- tetrapalladium sulfide (space group P-42_1c): OFR2 E_f -0.19 eV per atom [observed: formation enthalpy -16.5 kcal/mol (298 K)]
- In7AlSb8 (space group F-43m), Fe on Al's site: r2SCAN+rVV10, against HSE06's band edges acceptor level position above E_v 0.32 eV, ionisation energy of the defect's deepest level with respect to the closer band edge 0.27 eV